Relaxed structures from a DFT study of C on N's site next to S on N's site in BN (F-43m)

They can include metastable forms, forms that only their symmetry keeps from distorting, and reference structures, such as a clean host or a free molecule. Many lattices were held, and may come from another functional. Learned potentials proposed many of the starting structures, and made any amorphous part.

A supercell with the defect (108 B, 1 C, 106 N and 1 S atoms, charge +1, net moment 1 μB), relaxed in HSE06:
216
Lattice="0 10.8294 0 -10.8294 0 0 0 0 10.8294" pbc="T T T"
B -3.606 0.007 -0.001
B -0.045 0.032 0.001
B -5.402 1.815 0
B -1.814 1.814 0
B -7.214 3.604 0.002
B -3.603 3.607 0.001
B -0.004 3.607 0
B -9.025 5.396 0.004
B -5.386 5.387 0.008
B -1.811 5.408 0.001
B -3.603 7.214 0.003
B -0.032 7.212 0.005
B -5.387 9.026 0.001
B -1.816 9.027 0.002
B -7.087 7.097 0.138
B -9.223 9.167 0.142
N -9.944 0.912 0.902
N -6.295 0.92 0.898
N -2.709 0.907 0.904
N -8.121 2.706 0.901
N -4.504 2.711 0.904
N -0.907 2.711 0.903
N -9.928 4.509 0.904
N -6.31 4.503 0.909
N -2.704 4.509 0.904
N -8.114 6.286 0.938
N -4.496 6.305 0.909
N -0.911 6.311 0.905
N -9.982 8.119 0.938
N -6.258 8.097 0.94
N -2.708 8.12 0.905
C -8.066 9.917 0.891
N -4.505 9.929 0.904
N -0.92 9.934 0.908
B -9.1 0.043 1.848
B -5.41 0.002 1.807
B -1.817 0.006 1.81
B -7.212 1.804 1.798
B -3.609 1.807 1.807
B -0.016 1.818 1.811
B -9.023 3.605 1.807
B -5.408 3.603 1.81
B -1.807 3.61 1.808
B -7.211 5.386 1.835
B -3.602 5.406 1.811
B -0.003 5.411 1.808
B -9.026 7.218 1.832
B -5.376 7.206 1.836
B -1.813 7.215 1.811
B -7.198 9.012 1.839
B -3.606 9.024 1.811
B -0.045 9.026 1.836
N -8.12 0.894 2.698
N -4.509 0.904 2.708
N -0.907 0.905 2.71
N -9.929 2.706 2.707
N -6.316 2.704 2.708
N -2.706 2.708 2.709
N -8.121 4.5 2.718
N -4.509 4.508 2.711
N -0.902 4.511 2.708
N -9.93 6.314 2.712
N -6.308 6.307 2.72
N -2.706 6.312 2.712
N -8.118 8.107 2.726
N -4.495 8.118 2.722
N -0.919 8.12 2.722
N -9.944 9.927 2.717
N -6.296 9.923 2.725
N -2.709 9.929 2.711
B -3.609 0.003 3.612
B -0.016 0.007 3.623
B -9.033 1.809 3.613
B -5.412 1.804 3.608
B -1.81 1.809 3.613
B -7.217 3.602 3.613
B -3.609 3.608 3.612
B -0.004 3.61 3.611
B -9.025 5.408 3.615
B -5.409 5.407 3.617
B -1.806 5.411 3.612
B -7.216 7.21 3.621
B -3.603 7.216 3.618
B -0.006 7.216 3.616
B -9.022 9.02 3.615
B -5.402 9.025 3.619
B -1.814 9.025 3.618
B -7.212 10.823 3.609
N -9.929 0.903 4.51
N -6.316 0.904 4.508
N -2.706 0.905 4.512
N -8.122 2.703 4.507
N -4.511 2.707 4.512
N -0.903 2.707 4.511
N -9.929 4.508 4.511
N -6.316 4.508 4.514
N -2.707 4.511 4.513
N -8.122 6.31 4.517
N -4.509 6.314 4.516
N -0.905 6.314 4.512
N -9.93 8.121 4.513
N -6.312 8.12 4.516
N -2.707 8.121 4.515
N -8.121 9.926 4.51
N -4.504 9.929 4.516
N -0.907 9.928 4.515
B -9.023 0.003 5.409
B -5.408 0.005 5.408
B -1.807 0.004 5.415
B -7.217 1.809 5.406
B -3.609 1.808 5.412
B -0.004 1.807 5.414
B -9.028 3.604 5.408
B -5.413 3.609 5.413
B -1.808 3.609 5.413
B -7.219 5.409 5.412
B -3.61 5.412 5.415
B -0.006 5.409 5.409
B -9.027 7.215 5.41
B -5.409 7.218 5.412
B -1.81 7.217 5.41
B -7.214 9.027 5.409
B -3.603 9.026 5.411
B -0.004 9.025 5.411
N -8.121 0.913 6.304
N -4.509 0.907 6.312
N -0.902 0.904 6.315
N -9.929 2.707 6.313
N -6.316 2.71 6.312
N -2.707 2.709 6.315
N -8.123 4.503 6.308
N -4.512 4.512 6.317
N -0.905 4.51 6.314
N -9.933 6.312 6.309
N -6.316 6.316 6.316
N -2.708 6.315 6.315
N -8.122 8.123 6.314
N -4.502 8.122 6.308
N -0.912 8.121 6.307
N -9.928 9.929 6.313
N -6.31 9.934 6.307
N -2.704 9.929 6.313
B -7.211 0.031 7.191
B -3.602 0.007 7.21
B -0.003 0.004 7.215
B -9.025 1.811 7.213
B -5.409 1.813 7.212
B -1.806 1.807 7.216
B -7.219 3.608 7.213
B -3.61 3.611 7.216
B -0.006 3.605 7.213
B -9.034 5.39 7.194
B -5.413 5.413 7.218
B -1.812 5.41 7.214
B -7.217 7.22 7.201
B -3.606 7.219 7.215
B -0.028 7.213 7.193
B -9.025 9.029 7.2
B -5.386 9.033 7.192
B -1.81 9.026 7.212
N -9.93 0.908 8.118
N -6.308 0.916 8.111
N -2.706 0.908 8.116
N -8.122 2.713 8.114
N -4.509 2.711 8.118
N -0.905 2.708 8.118
N -9.933 4.505 8.116
N -6.316 4.512 8.12
N -2.708 4.511 8.119
N -8.128 6.293 8.098
N -4.509 6.316 8.121
N -0.911 6.312 8.116
N -9.959 8.118 8.093
N -6.286 8.131 8.093
N -2.707 8.122 8.118
N -4.496 9.934 8.109
N -0.911 9.93 8.115
N -8.114 9.963 8.09
B -9.153 7.102 8.907
B -7.087 9.163 8.901
B -9.025 0.027 9.022
B -5.376 0.032 9.01
B -1.813 0.007 9.019
B -7.216 1.817 9.015
B -3.603 1.814 9.02
B -0.006 1.811 9.021
B -9.027 3.606 9.019
B -5.409 3.608 9.022
B -1.81 3.606 9.022
B -7.217 5.397 9.025
B -3.606 5.41 9.023
B -0.028 5.388 9.018
B -5.394 7.219 9.024
B -1.813 7.215 9.02
B -3.603 9.028 9.018
B -0.032 9.03 9.017
N -8.118 0.922 9.911
N -4.495 0.918 9.922
N -0.919 0.917 9.924
N -9.93 2.709 9.925
N -6.313 2.712 9.924
N -2.707 2.711 9.925
N -8.122 4.509 9.927
N -4.502 4.504 9.927
N -0.912 4.503 9.925
N -9.959 6.289 9.922
N -6.287 6.288 9.935
N -2.707 6.314 9.926
N -4.502 8.121 9.925
N -0.912 8.121 9.926
N -2.708 9.93 9.925
N -9.982 9.963 9.923
N -6.257 9.965 9.901
S -8.122 8.152 9.956
B -7.198 0.035 10.816
B -9.022 1.811 10.825
